Ni4Sr3BaSi4 in I4mm, under an applied pressure of 2 GPa | vdW-DF-cx | calculated band gap 0.00 eV